Calculated properties

r²SCAN+rVV10 gives a (010)-oriented VWSi₄ surface (Cmmm) (15.6 Å film) (remark: doubtful: it includes the strain energy of another functional's geometry) a surface energy of 2.72 J/m2.
PET-OMat-S (machine-learned potential) predicts that a neutral Pd-on-Se antisite in orthorhombic PdSe2 (Pbca) (24-atom cell, Pd-rich) (remark: doubtful: it includes the strain energy of another functional's geometry) has a defect formation energy of 0.44 eV.